Calculated properties

DFT (PBEsol) predicts that the (100) surface of tetragonal SrCaTi<sub>2</sub>O<sub>6</sub> in I-42m (5.4 Å film) has a surface energy of 0.92 J/m2.